Na2CuNiO4 (space group P2/m)
functional: r2SCAN+U
energy of formation: -1.25 eV per atom

Tl2Fe3O3(AsO4)2 (space group C2)
functional: r²SCAN
density: 4.96 g/cm³
cohesive energy: 4.39 eV/atom

orthorhombic Pt3Si
functional: GGA-PBE
net moment: 0.00 μB per atom

Sr3AgAu2Sb3 (space group P63/mmc)
functional: r²SCAN
net moment: 0.00 μB per atom

Mg3GdN3 (space group P63/mmc)
functional: r²SCAN
net moment: 1.00 μB per atom

KMo3Te3 (space group P63/m)
functional: r2SCAN+rVV10
density: 6.38 g/cm³
energy above competing phases: -78 meV/atom
cohesive energy: 4.35 eV/atom

TaMgAcBaO6 (space group I-4)
functional: r²SCAN
energy of formation: -3.39 eV per atom

Bi3AgTe3S2 (space group R3m)
functional: GGA-PBE
net moment: 0.00 μB per atom